First-principles data

Q: What does HSE06 at r2SCAN's lattice give for C_i–Sn_C in C in Fd-3m (charge state -1, Cs symmetry) (remark: the defect has a further local mode, which wasn't calculated)?
A: The average distance between the defect C atom and 2 neighboring C atoms is 1.350 angstrom.

Task: estimate the RPBE at r2SCAN's lattice result for a native C interstitial complexed with a vanadium dopant on a Si site in 4H-SiC (4H, q = +2, Cs symmetry) (remark: further local modes may be missing).
Answer: average distance between the defect C atom and 2 neighboring C atoms 1.458 angstrom